First-principles data

At the TASK on r2SCAN geometries level, R3m-phase InGaZnO4 doped on the Ga site at Ce/(Ce + Ga) = 25 at.% (3.1×10²¹ Ce atoms/cm³) (crystal with Ga and Zn in separate layers, periodic array of neutral dopants, at the undoped r2SCAN lattice, no spin-orbit coupling) (remark: the same calculation in HSE06 missed its lab check; dopant states pin the Fermi level, so the carrier count is an estimate) shows a rigid-band optical mass m*_opt along c of the undoped crystal at matched electron density of 0.367 m_e and an optical effective mass normal to c of the undoped host at the same electron density in the rigid-band approximation of 0.358 m_e.
At the ωB97M-V//ωB97X-D3(BJ) level, the gas-phase dissociative ionization e⁻ + Ni(CO)3(py) → Ni(CO)3⁺ + pyridine + 2 e⁻ (py: pyridine) (remark: not checked against measurements; far from the other functionals; the double hybrid and the other functionals disagree) shows a minimum energy thermochemically required for the reaction at 0 K of 8.22 eV.
According to r2SCAN, Ge on Ga's site in zinc-blende GaAs (space group F-43m) (charge +1) has an off-centre shift of germanium relative to the lattice site of 0.00 Å.
At the TASK on r2SCAN+rVV10 geometries level, Mo-site-doped 2H-MoS2 (P63/mmc) with an atomic ratio V/(Mo + V) of 2% (3.7×10²⁰ cm⁻³) (bulk layered crystal, periodic array of neutral dopants, at the undoped r2SCAN+rVV10 lattice, no spin-orbit coupling) (remark: not checked against measurements) shows a distance of E_F below the VB edge of 0.228 eV and a depth of the Fermi level below the CBM of 1.419 eV.
At the HISS level, interstitial Ag in beta-Si3N4 (space group P63/m) (net spin 0 μB at charge +1 and 1 μB at charge 0) shows a configuration-coordinate difference ΔQ between the q = +1 and q = 0 equilibrium geometries of 1.16 amu^½ Å and a largest atom displacement on changing charge state, +1/0 of 0.14 Å.
At the r2SCAN + spin-orbit coupling + Boltzmann transport with a constant mean free path level, hafnium nickel antimonide (Hf5NiSb3) (space group P6_3/mcm) (r2SCAN structure) (remark: the same calculation in r2SCAN missed its lab check; the mean Hall coefficient's sign depends on the scattering that is assumed; so anisotropic that a polycrystal's value can lie far from the mean) shows an ordinary R_H (B ∥ a, B → 0, 295 K) of 2.12 ×10⁻¹⁰ m³/C, an ordinary weak-field Hall coefficient at 295 K with the field along the c axis (negative for electron-like carriers) of 1.67 ×10⁻¹⁰ m³/C and a direction-averaged ordinary low-field Hall coefficient R_H at 295 K (negative for electrons) of 1.97 ×10⁻¹⁰ m³/C.
At the r2SCAN level, a F_{O}-Mg_{Hf} pair in monoclinic hafnia (space group P2_1/c) (in its lowest form at each charge) (remark: not checked against measurements) shows a trace of the relaxation volume tensor for q = -1, E_F at the VBM of 1.2 Å3, a relaxation volume for q = -1, E_F at the CBM of 0.3 Å3, a linear strain dependence of the formation energy under in-plane biaxial tension on (001), defect charge -1, Fermi level pinned at the valence band edge of 4 meV/% and a dE_f/dε (uniaxial stress ∥ [100], tensile ε > 0, q = -1, E_F = E_VBM) of -51 meV/%.
According to HSE06 on r2SCAN+rVV10 geometries, a substrate-free Hf0.5Zr0.5O2 film 3 cation layers thick, cut parallel to the (-111) plane of the monoclinic P21/c crystal (Hf and Zr in alternate planes, with 4 H2O taken up on each face per 44 Å² cell) (remark: not checked against measurements; some molecules are loosely bound and turn easily; sensitive to the arrangement of H; the k-mesh can miss a band edge) has a mean electron affinity χ of the two faces, referenced to the bulk conduction band minimum of 0.93 eV.